- zirconium monocarbide (ZrC) (space group Fm-3m), W impurity, chemical potentials bounded by the elemental phases or spontaneous vacancy formation, competing compounds not considered: r²SCAN (remark: this method missed its lab check; this route is in doubt) equilibrium activation energy of diffusion by Zr vacancies, from its most stable site (Zr-rich) 12.54 eV, equilibrium activation energy of diffusion by Zr vacancies, from its most stable site (C-rich) 11.39 eV